Compound  Symmetry  Case  Theory  Remark  Result
4H-carborundum  P63mc  substitutional S on the C site paired with a Si vacancy, 4H polytype, charge -2, on the Si site with 4 C at 1.88 to 1.89 Å and the C site with 4 Si at 1.88 to 1.90 Å, atom: Si with 3 C at 1.84 to 1.87 Å and 1 S at 2.19 Å, 2.2 Å from the defect  HSE06 ΔSCF on r2SCAN geometries  such values missed their lab check; the frozen core may make Si's shifts 10 to 20% too large  Si 2p binding energy shift with respect to the corresponding site in the pristine bulk -0.31 eV; ΔEB(Si 2p) relative to the perfect-crystal Si site average -0.29 eV
SiO2 on (11-20) 4H-SiC  -  Si atom (bonded to 3 C at 1.84 to 1.87 Å and 1 O at 1.84 Å; 1.9 Å from the defect's centre; 2.3 Å into the 4H-SiC from the interface) at a C vacancy (charge +2; 2.2 Å into the 4H-SiC from the interface) in a stack  r2SCAN ΔSCF on HSE06 geometries  atoms' shifts narrowly missed their lab check; one small model of the interface; atoms move off their sites; the frozen core made Si's shifts 12% too large in test molecules  XPS binding-energy shift of Si 2p from the same atom's defect-free value 1.82 eV